Simulation summary

## Pd3TeSe5 (space group R3)
MGGAC results
density of states within about 0.2 eV of the Fermi level: 0.364 states/eV per atom

## AgPt5 (space group P4/mmm)
r2SCAN meta-GGA results
density: 19.25 g/cm³
mean distance to the nearest neighbour: 2.780 Å
lattice constant a: 2.781 Å
lattice constant c: 12.08 Å
mean distance from the Pt site to its 12 nearest neighbours: 2.795 Å

## Hf2FeZn3 (space group R-3m)
GGA-PBEsol results
theoretical band gap: 0.0 eV

## Sr2TeF2 (space group I4/mmm)
PET-MAD-S 1.6 (machine-learned potential) results
elastic constant C44: 28.02 GPa
Poisson's ratio (Hill average): 0.242
longitudinal speed of sound in a polycrystal: 4.354 km/s
transverse speed of sound in a polycrystal: 2.542 km/s
elastic Debye temperature: 296.3 K